First-principles data

According to HISS, a (100) slab of CaInN (roughly 11 angstroms thick, using the ordered phase's crystallographic axes, outermost indium atoms replaced by thallium) has a density of states within about 0.2 eV of the Fermi energy of 0.117 states/eV per atom. At the optB88-vdW level, the (001) surface of Zr3Au2Zn4 in C2/m (21.0 Å film) shows a density of states within about 0.2 eV of the Fermi energy of 0.721 states/eV per atom. At the r²SCAN+SOC level, PtPd6Au2 in C2/m, #12 shows a density of states within about 0.2 eV of the Fermi energy of 1.354 states/eV per atom. According to HSE06, CaRhSb2 in R3m, #160 has a density of states within about 0.2 eV of the Fermi energy of 0.301 states/eV per atom and an average band velocity magnitude at EF of 6.624 10⁵ m/s.